Simulation summary

rev-vdW-DF2 run on α-cristobalite SiO2(101) with 4.9 single silanols per nm², band of the Si-O stretch of OH bonded to Si (the 3rd highest in wavenumber of 3 such; one mode per cell) at the reacting site after the step O-H* + Si(nPr)(OMe)3 → O-Si(OMe)3* + C3H8, 1.6 nm² cell (remark: the product may have lower forms) finished: mean bond distance of the stretching bonds = 1.645 angstrom